Computed values

| Crystal | Symmetry | Case | Theory | Remark | Result |
|---|---|---|---|---|---|
| ordered Hf₀.₅Zr₀.₅NiSn | P4̄m2, #115 | - | DFT-LDA | - | cell volume per atom 18 A^3/atom |
| AgAl3 | P-6m2 | - | PET-OMat-S (machine-learned potential) | - | cell volume per atom 17 A^3/atom |
| TiIrAl | I4mm | - | DFT (PBEsol) | without LO-TO splitting | top zone-centre optical mode 373 cm⁻¹ |
| WGeSi | Fdd2, #43 | in the TiGeSi lattice | SCAN | - | electronic density of states near the Fermi level (within about 0.2 eV) 0.290 states/eV per atom |